First-principles data

Formula & Space group & Functional & Shear modulus [GPa] & Young's modulus [GPa] \\
\hline
Fe1 Mn2 Na1 O6 & C2/m & r2SCAN+U & 41 & 102 \\
Mn3 S4 V1 & Pm$\bar{3}$m & r2SCAN+rVV10 & 53 & 133 \\
WMo & Cmmm & r2SCAN & 144 & 372 \\
Cu1 Zn2 & Cmcm & r2SCAN+rVV10 & 51 & 135 \\
Pb1 Sb4 Te4 & P$\bar{3}$m1 & r2SCAN & 19.3 & 47.1 \\
B1 C1 Co1 Sc1 & P4/nmm & PBEsol & 91 & 237 \\
Cd1 In2 O6 Ti1 & R3 & r2SCAN & 67 & 178 \\
Ba3 O15 Rb2 Ta2 W2 & P$\bar{3}$m1 & r2SCAN & 46 & 117 \\